Computed values

Task: estimate the DFT-r2SCAN result for the (321) surface plane of O₁₂Pd₃SrTi₄ in Im3̄ (remark: may be polar).
Answer: surface energy 1.22 J/m2

Task: estimate the DFT-r2SCAN result for the (114) surface plane of Ga₃Zr in I4/mmm.
Answer: surface energy 1.01 J/m2

Task: estimate the DFT-PBEsol result for the (010) surface plane of Nd₂NiSn in Cmcm (spin polarization neglected).
Answer: surface energy 0.96 J/m2

Task: estimate the DFT-r2SCAN result for the (001) surface plane of Al₁₃Ge₂Zr₅ in I4̄.
Answer: surface energy 1.51 J/m2

Task: estimate the r²SCAN+U+rVV10 result for the (101̄) surface plane of Cu₂O₁₂Ti₅ in P2₁/c (remark: perhaps lowered by a distortion).
Answer: surface energy 1.43 J/m2

Task: estimate the r²SCAN+rVV10 result for the (210) surface plane of half-Heusler PtSbSc in F4̄3m.
Answer: surface energy 1.69 J/m2

Q: What does DFT-r2SCAN give for the (201̄) surface plane of C₅Hf₅Nb in C2/m?
A: The surface energy is 1.97 J/m2.

Q: What does r²SCAN+rVV10 give for the (111) surface plane of tetraselenium tetranitride (Se₄N₄) in C2/c?
A: The surface energy is 0.20 J/m2.

Q: What does DFT-PBEsol give for the (111) surface of NbInAl2 in I4/mmm?
A: The surface energy is 1.55 J/m2.

Q: What does DFT-r2SCAN give for the (001) surface plane of AsCu₂O₄ in I4₁/amd?
A: The surface energy is 0.42 J/m2.

Task: estimate the DFT-r2SCAN result for the (110) surface plane of Al₇Cu₂₄Sn in Fm3̄m.
Answer: surface energy 1.48 J/m2

Q: What does r²SCAN+rVV10 give for the (201̄) surface plane of AsGe₃₁MoSe₂₄Te₇ in Cm?
A: The surface energy is 0.38 J/m2.

Task: estimate the DFT-r2SCAN result for the (101̄2) surface plane of Cu₂NiSi in P3̄m1 (spin polarization neglected) (remark: perhaps lowered by a distortion).
Answer: surface energy 1.00 J/m2

Task: estimate the DFT-r2SCAN result for the (0001) surface plane of Ge₄N₃Ti₅ in R3̄m.
Answer: surface energy 1.07 J/m2

Q: What does DFT-r2SCAN give for the (021) surface plane of CrB-type AlHf?
A: The surface energy is 1.98 J/m2.

Q: What does DFT-r2SCAN give for the (010) surface of Zr36Ni11BiN12 in Pmm2 (no spin)?
A: The surface energy is 2.03 J/m2.

Q: What does DFT-r2SCAN give for the (102) surface plane of Al₄Fe₃Ni in P4/mmm?
A: The surface energy is 1.87 J/m2.

Task: estimate the r²SCAN+rVV10 result for the (110) surface plane of L10 silver antimony telluride.
Answer: surface energy 0.39 J/m2

Task: estimate the r²SCAN+rVV10 result for the (112̄0) surface plane of KMo₃Se₃ in P6₃/m.
Answer: surface energy 0.39 J/m2

Q: What does r²SCAN+U give for the (103) surface of CuCr2O4 in I41/amd (remark: may be polar)?
A: The surface energy is 1.54 J/m2.

Task: estimate the r²SCAN+rVV10 result for the (001) surface plane of F₄KTl₃ in P4/nmm.
Answer: surface energy 0.11 J/m2

Task: estimate the DFT-r2SCAN result for the (0001) surface of Ti2Os3Ge in P-3m1.
Answer: surface energy 2.80 J/m2

Task: estimate the DFT-r2SCAN result for the (111) surface plane of CsCl-type iron rhodium.
Answer: surface energy 2.40 J/m2

Task: estimate the r²SCAN+rVV10 result for the (301) surface plane of In₃SbSe₃ in Pnma.
Answer: surface energy 0.61 J/m2

Task: estimate the DFT-r2SCAN result for the (001) surface plane of Ga₄Ni₁₃OsZn₆ in P1 (spin polarization neglected).
Answer: surface energy 1.59 J/m2

Q: What does r²SCAN+U give for the (001) surface plane of O₁₂Pd₃Ta₂Ti₂ in C2/m?
A: The surface energy is 1.90 J/m2.

Q: What does DFT-r2SCAN give for the (110) surface plane of Ca₉O₁₂Y₂ in Cmcm?
A: The surface energy is 1.39 J/m2.

Task: estimate the r²SCAN+rVV10 result for the (101̄2) surface plane of Bi₃Sc₅ in P6₃/mcm.
Answer: surface energy 0.97 J/m2

Q: What does DFT-r2SCAN give for the (130) surface of LiZn3GaO5 in Pna21?
A: The surface energy is 1.12 J/m2.

Task: estimate the r²SCAN+rVV10 result for the (101̄4) surface plane of BiLiSeTe in R3m.
Answer: surface energy 0.39 J/m2

Task: estimate the DFT-r2SCAN result for the (100) surface plane of As₂Cd₃GeS₂ in P4̄m2.
Answer: surface energy 0.48 J/m2

Task: estimate the DFT-PBEsol result for the (0001) surface plane of Co₃SiW₂ Laves phase (spin polarization neglected).
Answer: surface energy 3.15 J/m2